{"compound": "hexagonal Li3P", "space_group": "P63/mmc", "system": "interstitial Li", "method": "HSE06", "(+/0) charge transition level above the VBM [eV]": 1.27, "donor ionization energy (+/0) [eV]": 0.04}
{"compound": "beta-calcium nitride", "system": "Y_Ca", "method": "r²SCAN with HSE06 band edges", "remark": "further charges may be stable", "(+/0) charge transition level above the VBM [eV]": 1.70, "donor ionization energy (+/0) [eV]": 0.02}
{"compound": "α-gallium germanium telluride", "system": "V_Ga", "method": "r²SCAN+rVV10 with HSE06 band edges", "remark": "further charges may be stable", "acceptor ionization energy (0/-) [eV]": 0.03, "(0/-) charge transition level below the CBM [eV]": 0.87, "(-/2-) charge transition level above the VBM [eV]": 0.64, "(-/2-) charge transition level below the CBM [eV]": 0.26, "(2-/3-) charge transition level above the VBM [eV]": 0.67, "(2-/3-) charge transition level below the CBM [eV]": 0.22}
{"compound": "Tm3B5O12", "space_group": "No. 53", "system": "Zr_Tm, Wyckoff 4e, x = 0.13, y = 0, z = 0", "method": "HSE06", "remark": "4f levels left out", "(+/0) charge transition level above the VBM [eV]": 4.83, "donor ionization energy (+/0) [eV]": 2.34}
{"compound": "Tl3BSe3", "space_group": "No. 11", "system": "Be_B", "method": "HSE06", "acceptor ionization energy (0/-) [eV]": 0.00, "(0/-) charge transition level below the CBM [eV]": 1.23}
{"compound": "Ga4SnO7", "space_group": "No. 31", "system": "Cr_Ga, 4b site (0.24, 0.68, 0.02)", "method": "r²SCAN with HSE06 band edges", "remark": "further charges may be stable", "(2+/+) charge transition level above the VBM [eV]": 0.38, "(2+/+) charge transition level below the CBM [eV]": 3.52, "(+/0) charge transition level above the VBM [eV]": 1.56, "donor ionization energy (+/0) [eV]": 2.34, "acceptor ionization energy (0/-) [eV]": 3.68, "(0/-) charge transition level below the CBM [eV]": 0.22}
{"compound": "BiPO4 (bismuth phosphate)", "space_group": "No. 11", "system": "F_O, Wyckoff 2e, x = 0.37, y = 0.25, z = 0.6", "method": "r²SCAN with HSE06 band edges", "(+/-) charge transition level above the VBM [eV]": 3.89, "(+/-) charge transition level below the CBM [eV]": 1.40}
{"compound": "Nb2OF8", "space_group": "No. 13", "system": "V_F, 4g (0.46, 0.1, 0.08)", "method": "DD-RSH-CAM", "(+/0) charge transition level above the VBM [eV]": 6.48, "donor ionization energy (+/0) [eV]": 2.96}
{"compound": "anatase TiO2", "space_group": "I41/amd", "system": "Mg on Ti's site next to Y on Ti's site", "method": "r2SCAN", "(-/3-) charge transition level above the VBM [eV]": 0.67}
{"compound": "Cd7ZnTe8", "space_group": "F-43m", "system": "Sm on Cd's site, site 24g at 0.0 0.25 0.25", "method": "HSE06", "remark": "4f levels left out", "(+/0) charge transition level above the VBM [eV]": 1.59, "donor ionization energy (+/0) [eV]": 0.01}
{"compound": "Mg2TaN3", "space_group": "C2/m", "system": "Mg vacancy, site 2d at 0 0.5 0.5", "method": "HSE06", "(4+/2-) charge transition level above the VBM [eV]": 0.51, "(4+/2-) charge transition level below the CBM [eV]": 1.62}
{"compound": "Ac3Si2S8I", "space_group": "No. 15", "system": "V_Si", "method": "HSE06", "remark": "further charges may be stable", "(4+/2+) charge transition level above the VBM [eV]": 0.14, "(4+/2+) charge transition level below the CBM [eV]": 3.87, "(2+/0) charge transition level above the VBM [eV]": 1.50, "(2+/0) charge transition level below the CBM [eV]": 2.50, "(0/2-) charge transition level above the VBM [eV]": 1.92, "(0/2-) charge transition level below the CBM [eV]": 2.09}
{"compound": "Ca4LaO(BO3)3", "space_group": "Cm", "system": "Zr on La's site", "method": "HSE06", "remark": "further charges may be stable", "(+/0) charge transition level above the VBM [eV]": 5.36, "donor ionization energy (+/0) [eV]": 0.70, "acceptor ionization energy (0/-) [eV]": 5.62, "(0/-) charge transition level below the CBM [eV]": 0.44, "(-/3-) charge transition level above the VBM [eV]": 5.92, "(-/3-) charge transition level below the CBM [eV]": 0.14}
{"compound": "scheelite-type CaZnF4", "system": "V_F", "method": "HSE06", "(+/-) charge transition level above the VBM [eV]": 5.97, "(+/-) charge transition level below the CBM [eV]": 1.78}
{"compound": "rock-salt strontium telluride", "system": "Na_Sr", "method": "r²SCAN+rVV10 with HSE06 band edges", "remark": "further charges may be stable", "acceptor ionization energy (0/-) [eV]": 0.22, "(0/-) charge transition level below the CBM [eV]": 2.23}
{"compound": "CuNbO3", "space_group": "No. 14", "system": "Nb_Cu", "method": "HSE06", "(4+/2+) charge transition level above the VBM [eV]": 1.50, "(4+/2+) charge transition level below the CBM [eV]": 0.32}
{"compound": "BaAgSeF", "space_group": "No. 129", "system": "N_Se", "method": "r²SCAN with HSE06 band edges", "(+/0) charge transition level above the VBM [eV]": 0.28, "donor ionization energy (+/0) [eV]": 1.98, "acceptor ionization energy (0/-) [eV]": 1.25, "(0/-) charge transition level below the CBM [eV]": 1.02}
{"compound": "PbSnTe2", "space_group": "R3m", "system": "In on Sn's site", "method": "r²SCAN+rVV10 with HSE06 band edges", "(+/-) charge transition level above the VBM [eV]": 0.28, "(+/-) charge transition level below the CBM [eV]": 0.25}
{"compound": "GeSb2Se4", "space_group": "No. 166", "system": "V_Sb", "method": "HSE06", "acceptor ionization energy (0/-) [eV]": 0.00, "(0/-) charge transition level below the CBM [eV]": 0.41, "(-/2-) charge transition level above the VBM [eV]": 0.00, "(-/2-) charge transition level below the CBM [eV]": 0.41, "(2-/3-) charge transition level above the VBM [eV]": 0.00, "(2-/3-) charge transition level below the CBM [eV]": 0.41}
{"compound": "luzonite-type In3GaAs4", "space_group": "P-43m", "system": "In vacancy", "method": "r²SCAN+rVV10 with HSE06 band edges", "remark": "further charges may be stable", "(+/3-) charge transition level above the VBM [eV]": 0.57, "(+/3-) charge transition level below the CBM [eV]": 0.02}
{"compound": "antifluorite dicalcium germanide", "system": "La_Ca", "method": "r²SCAN with HSE06 band edges", "(+/0) charge transition level above the VBM [eV]": 1.01, "donor ionization energy (+/0) [eV]": 0.02}
{"compound": "monoclinic gallium oxide", "system": "C_O–Zr_Ga center", "method": "PBE0", "remark": "C_O–Zr_Ga(+4) has rearranged away from the named sites; C_O–Zr_Ga(+4) may not be converged", "(4+/+) charge transition level above the VBM [eV]": 2.44}
{"compound": "Ba2Cu2Cd2S5", "space_group": "C2/m", "system": "interstitial H", "method": "HSE06", "(+/-) charge transition level above the VBM [eV]": 1.20, "(+/-) charge transition level below the CBM [eV]": 1.00}
{"compound": "HgP2", "space_group": "No. 33", "system": "V_Hg", "method": "r²SCAN with HSE06 band edges", "remark": "further charges may be stable", "acceptor ionization energy (0/-) [eV]": 0.12, "(0/-) charge transition level below the CBM [eV]": 1.80, "(-/2-) charge transition level above the VBM [eV]": 0.24, "(-/2-) charge transition level below the CBM [eV]": 1.68}
{"compound": "CdZn4Te4Se", "space_group": "No. 44", "system": "H_i", "method": "HSE06", "(+/-) charge transition level above the VBM [eV]": 1.17, "(+/-) charge transition level below the CBM [eV]": 0.85}
{"compound": "BaAgP3O9", "space_group": "P212121", "system": "N on O's site, site 4a at 0.08 0.4 0.77", "method": "HSE06", "remark": "further charges may be stable", "acceptor ionization energy (0/-) [eV]": 0.91, "(0/-) charge transition level below the CBM [eV]": 4.21}
{"compound": "Ca3Ga2P4", "space_group": "No. 15", "system": "H_i", "method": "DD-RSH-CAM", "(+/-) charge transition level above the VBM [eV]": 0.64, "(+/-) charge transition level below the CBM [eV]": 1.19}
{"compound": "W2MoSe6", "space_group": "P-6m2", "system": "interstitial H", "method": "DD-RSH-CAM", "(+/0) charge transition level above the VBM [eV]": 1.20, "donor ionization energy (+/0) [eV]": 0.35}
{"compound": "Li8N2Te", "space_group": "I41md", "system": "V on Li's site, site 8b at 0 0.15 0.18", "method": "r²SCAN with HSE06 band edges", "(4+/3+) charge transition level above the VBM [eV]": 0.66, "(4+/3+) charge transition level below the CBM [eV]": 2.73, "(3+/2+) charge transition level above the VBM [eV]": 1.21, "(3+/2+) charge transition level below the CBM [eV]": 2.18, "(2+/+) charge transition level above the VBM [eV]": 2.05, "(2+/+) charge transition level below the CBM [eV]": 1.33}
{"compound": "CuPt-ordered Ga2AsP", "space_group": "R3m", "system": "O on P's site", "method": "DD-RSH-CAM", "remark": "further charges may be stable", "(+/-) charge transition level above the VBM [eV]": 1.05, "(+/-) charge transition level below the CBM [eV]": 0.87}
{"compound": "Cu2HfTe2S", "space_group": "No. 12", "system": "N_Te, 4i position, fractional coordinates 0.07, 0, 0.79", "method": "r²SCAN with HSE06 band edges", "acceptor ionization energy (0/-) [eV]": 0.02, "(0/-) charge transition level below the CBM [eV]": 0.38}
{"compound": "Mg2PN3", "space_group": "Cmc21", "system": "N vacancy, site 8b at 0.14 0.2 0.55", "method": "HSE06", "remark": "further charges may be stable", "(-/2-) charge transition level above the VBM [eV]": 4.66, "(-/2-) charge transition level below the CBM [eV]": 0.41, "(2-/3-) charge transition level above the VBM [eV]": 4.69, "(2-/3-) charge transition level below the CBM [eV]": 0.37}